Calculated properties

| Crystal | Case | Method | Remark | Result |
|---|---|---|---|---|
| a-Ga-Zn-O (cation ratio Ga:Zn = 2:1) | Ga atom (bonded to 5 O; to 4 O without the defect; 2.52 Å from the defect) at interstitial H (charge -1; as a hydroxyl; nearest metals Ga at 2.3 Å, Zn at 2.4 Å, Ga at 2.5 Å, Ga at 2.5 Å and Zn at 2.7 Å) | r²SCAN | such values missed their lab check; a learned potential made the glass; metals trap two of the electrons; includes a lasting rearrangement of the glass | ⁷¹Ga NMR quadrupolar coupling parameter C_Q -15.9 MHz; quadrupole asymmetry parameter η 0.53 |
| amorphous Ga-Zn oxide (Ga:Zn = 1:1) | Ga atom (bonded to 4 O at 1.81 to 1.87 Å) (the 2nd highest in coupling of 3 such), defect-free, quenched sample 8 | r²SCAN | such values missed their lab check; a learned potential made the glass | ⁷¹Ga NMR quadrupolar coupling parameter C_Q 10.2 MHz; quadrupole asymmetry parameter η 0.12 |
| a-Ga-Zn-O (cation ratio Ga:Zn = 5:1) | Ga atom (bonded to 4 O; 2.90 Å from the defect) at an O vacancy (charge 0; the missing O was bonded to 3 Ga; nearest metals Ga at 1.5 Å, Ga at 1.5 Å, Ga at 2.4 Å, Ga at 2.9 Å and Ga at 3.3 Å) | LAK on r2SCAN geometries | such values missed their lab check; a learned potential made the glass | ⁷¹Ga NMR quadrupolar coupling parameter C_Q 28.3 MHz |
| amorphous indium gallium zinc oxide with an atomic ratio of In:Ga:Zn = 1:2:1 | Ga atom (bonded to 4 O; 3.83 Å from the defect) at an O vacancy holding two H (charge +2; as one H on metal and a hydroxyl; the missing O was bonded to 2 In, 1 Ga and 1 Zn; nearest metals Zn at 2.0 Å, In at 2.2 Å, In at 2.3 Å, Ga at 2.5 Å and In at 3.4 Å) | LAK on r2SCAN geometries | such values missed their lab check; a learned potential made the glass | ⁷¹Ga NMR quadrupolar coupling parameter C_Q 14.5 MHz |